Calculations on Zr$_{2}$Ni$_{2}$Sn [No. 127] with r²SCAN yield a states at the Fermi level per eV per atom of its element (Zr 4d) of 0.58, a states at the Fermi level per eV per atom of its element (Ni 3d) of 0.29, a states at the Fermi level per eV per atom of its element (Sn 5s) of 0.020 and a states at the Fermi level per eV per atom of its element (Sn 5p) of 0.19.